First-principles data

crystal & space group & system & theory & remark & result \\
\hline
orthorhombic Ga$_4$LaNaS$_8$ & Fddd, No. 70 & Mg$_{\mathrm{Ga}}$, Wyckoff site 32h, x = 0.09, y = 0.3, z = 0.25 & r2SCAN with HSE06 band edges & - & acceptor level (-1/0) above E$_v$ 0.66 eV; acceptor level (-1/0) below E$_c$ 2.57 eV \\
orthorhombic LiVO$_5$Te & P2$_1$2$_1$2$_1$, No. 19 & Te$_{\mathrm{V}}$ & r2SCAN with HSE06 band edges & - & transition level (-1/+1) above E$_v$ 2.12 eV; transition level (-1/+1) below E$_c$ 1.90 eV \\
1T-TiS$_2$ & - & S$_{\mathrm{i}}$, at the defect's most favorable μ limit & r2SCAN+rVV10 with HSE06 band edges & further charges may be stable & defect formation energy ΔH$_D$,q (q = +4, E$_F$ = E$_V$) 0.06 eV; defect formation energy ΔH$_D$,q (q = +2, E$_F$ = E$_V$) 1.23 eV; defect formation energy ΔH$_D$,q (q = 0, E$_F$ = E$_V$) 1.66 eV \\
orthorhombic CuCsS$_4$ & P2$_1$2$_1$2$_1$, No. 19 & P$_{\mathrm{S}}$, site 4a: 0.15 0.36 0.85 & r2SCAN+rVV10 with HSE06 band edges & - & zero-phonon line energy E$_{ZPL}$ for capture of a hole by the defect with charge -1 1.53 eV; reorganization energy for hole capture by the q = -1 defect 0.31 eV; average vibrational quantum for hole capture by a center of charge -1 28 meV; lower bound on the Huang–Rhys factor S for hole capture in charge state -1 11.2; classical barrier for nonradiative hole capture in charge state -1 1.20 eV; photoluminescence peak energy for radiative recombination of a valence-band hole with the defect in charge state -1 1.22 eV \\
V6CrMn & Amm2 & (001) surface, ending in V2Mn over V and, on the other side, ending in V2Cr over V & DFT-r2SCAN & - & average surface energy 2.47 J/m2; mean direction-averaged surface stress (tensile positive) -0.5 N/m \\
monoclinic CrScLa$_2$S$_6$(010) surface & P2$_1$/c, No. 14 & terminated by S over S and La, from the bulk band edges & DFT-HSE06 & - & ionization energy 6.5 eV \\
orthorhombic Sn$_2$MgO$_5$ & Cmcm, No. 63 & Vac$_{\mathrm{O}}$, 8f site at (0, 0.05, 0.12), most favorable growth conditions for the defect & r2SCAN with HSE06 band edges & further charges may be stable & defect formation energy ΔH$_D$,q (q = +2, E$_F$ = E$_V$) -3.73 eV; defect formation energy ΔH$_D$,q (q = +1, E$_F$ = E$_V$) -1.34 eV; defect formation energy ΔH$_D$,q (q = 0, E$_F$ = E$_V$) 1.22 eV \\
MgGa2O4 & P4122 & N on O's site, site 8d at 0.26 0.49 0.99 & DFT-HSE06 & - & donor level (0/+1) above E$_v$ 1.21 eV; donor level (0/+1) below E$_c$ 3.55 eV; acceptor level (-1/0) above E$_v$ 2.46 eV; acceptor level (-1/0) below E$_c$ 2.29 eV \\
Hg$_x$Cd$_{1-x}$Te (x = 0.629) & F$\bar{4}$3m, No. 216 & substitutionally disordered alloy & r2SCAN+rVV10 & - & average Hg–Te bond length 2.83 Å; average Cd–Te bond length 2.82 Å \\
GaN & - & Cr$_{\mathrm{Ga}}$, at the defect's most favorable μ limit & r2SCAN with HSE06 band edges & - & formation energy with the Fermi level at midgap 0.95 eV \\
hexagonal InPtHo(0001) surface & P$\bar{6}$2m, No. 189 & terminated by Ho$_3$Pt over Pt$_2$In$_3$ & DFT-r2SCAN & - & work function Φ 3.1 eV \\
Ruddlesden-Popper Ba2SnO4 & I4/mmm & Al on Sn's site & r2SCAN with HSE06 band edges & further charges may be stable & N$_{unpaired}$ (q = 0) 1; N$_{unpaired}$ (q = -1) 0.00 \\
orthorhombic InScS$_3$ & Cmc2$_1$, No. 36 & H$_{\mathrm{i}}$ & r2SCAN+rVV10 with HSE06 band edges & further charges may be stable & transition level (-1/+1) above E$_v$ 1.91 eV; transition level (-1/+1) below E$_c$ 0.76 eV \\
tetragonal Al$_2$Pt$_5$Y(101) surface & I4/mmm, No. 139 & terminated by a half layer of Y over Pt & DFT-r2SCAN & - & mean in-plane tensile surface stress 3.6 N/m \\
CaNp2Cl8 & C2/m & - & DFT-HSE06 & - & calculated monolayer band gap 3.58 eV \\
wittichenite (Cu$_3$BiS$_3$) & - & Bi$_{\mathrm{S}}$, Wyckoff position 4a at (0.12, 0.55, 0.75), chemical potentials most favourable to the defect & r2SCAN with HSE06 band edges & - & defect formation energy ΔH$_D$,q (q = +1, E$_F$ = E$_V$) 1.69 eV; defect formation energy ΔH$_D$,q (q = 0, E$_F$ = E$_V$) 1.60 eV; defect formation energy ΔH$_D$,q (q = -1, E$_F$ = E$_V$) 2.47 eV \\
alpha-Al$_2$O$_3$ & R$\bar{3}$c, No. 167 & F$_{\mathrm{O}}$-Ge$_{\mathrm{Al}}$ complex & PBE0 & some electrons of F_O–Ge_Al(-3) may be the host's own & metastable triple acceptor level (-3/-2) above E$_v$ 7.72 eV \\
ZnSe & - & As$_{\mathrm{i}}$ migration, charge state -1 & DFT-HSE06 & In r2SCAN, at the highest saddle, a mostly filled level lies 0.18 eV above the host's conduction edge, so with that method's gap the defect may not hold this charge there & migration barrier in all three dimensions 0.81 eV \\
cubic ZnS & - & S$_{\mathrm{i}}$ & r2SCAN with HSE06 band edges & - & emission bandwidth at 300 K for electron capture by a center of charge +1 0.35 eV \\
monoclinic La$_3$Si$_3$Cl$_2$(51$\bar{2}$) surface & C2/m, No. 12 & terminated by Cl (out of SiCl) over Si (out of SiCl) and La$_2$Si$_2$Cl & r2SCAN+rVV10 & - & outward relaxation of surface Cl atoms relative to the slab center -0.06 Å \\
Nb$_x$Zr$_{1-x}$B$_2$ (x = 0.75) & P6/mmm, No. 191 & substitutionally disordered alloy & DFT-r2SCAN & - & volume 9 Å³ per atom \\
orthorhombic ZrRhNaO$_4$ & Imma, No. 74 & Al$_{\mathrm{Zr}}$ & r2SCAN with HSE06 band edges & further charges may be stable & emission bandwidth at 300 K for electron capture by a center of charge 0 0.51 eV \\
Sr2CaTeO6 & P21/c & (10-1) surface, ending in O over O and O, from the bulk band edges & DFT-HSE06 & - & electron affinity (EA) 1.9 eV \\
cubic Al$_{18}$Mn$_2$Mg$_3$(110) surface & Fd$\bar{3}$m, No. 227 & terminated by a half layer of MgMn over 2 Al & DFT-r2SCAN & - & Mn magnetic moment (topmost sites, within atomic spheres) 3.59 Bohr magnetons \\
cubic BiMg$_3$N & Pm$\bar{3}$m, No. 221 & Te$_{\mathrm{Bi}}$ & DFT-HSE06 & - & donor level (0/+1) above E$_v$ 1.26 eV; donor level (0/+1) below E$_c$ 0.00 eV \\
chalcopyrite ZnSnP2 & I-42d & Mn on Sn's site & DFT-HSE06 & - & acceptor level (-1/0) above E$_v$ 0.27 eV; acceptor level (-1/0) below E$_c$ 1.41 eV; double acceptor level (-2/-1) above E$_v$ 0.71 eV; double acceptor level (-2/-1) below E$_c$ 0.97 eV \\
triclinic Sn$_5$O$_{10}$P$_2$(010) surface & P$\bar{1}$, No. 2 & terminated by O over O and 2 Sn, from the bulk band edges & DFT-HSE06 & - & electron affinity (EA) 3.0 eV \\
CoC4N6 & Pnnm & (010) surface, ending in N over 2 C & DFT-r2SCAN & - & specific surface energy 0.2 J/m2 \\
cubic Au$_5$Ca(111) surface & F$\bar{4}$3m, No. 216 & terminated by a half layer of Au over Au and Ca & DFT-r2SCAN & - & work function Φ 4.3 eV \\
orthorhombic SnV$_5$ & Cmmm, No. 65 & Va$_{\mathrm{V}}^{×}$, 2a site (0, 0, 0), V-rich conditions & DFT-r2SCAN & - & defect formation energy (no ionic relaxation) 1.45 eV; total moment difference (final − initial) 1.8 Bohr magnetons \\
cubic CaF$_2$ & - & La$_{\mathrm{Ca}}$-Y$_{\mathrm{Ca}}$ complex & PBE0 & - & double donor level (+1/+2) above E$_v$ 8.35 eV \\
alpha-SrCN$_2$(100) surface & - & terminated by N over C & DFT-r2SCAN & - & outward relaxation of surface N atoms relative to the slab center -0.18 Å \\